When gaseous NOI (name: iodooxonitrogen) is calculated with binary-encounter-Bethe (BEB) theory on Hartree-Fock orbitals with an ωB97M-V threshold (remark: not checked against measurements), the peak total electron-impact ionisation cross-section is 8.02 Å² and the E(σ$_{max}$) for electron-impact ionization is 66 eV.

We ran binary-encounter-Bethe (BEB) theory on Hartree-Fock orbitals with an ωB97M-V threshold on gaseous La(NH2) (name: amidolanthanum) (remark: not checked against measurements; its ionization threshold is unsure; Hartree-Fock's electronic state may differ from DFT's) and found that its peak total electron-impact ionisation cross-section is 11.1 Å² and its E(σ$_{max}$) for electron-impact ionization is 42 eV.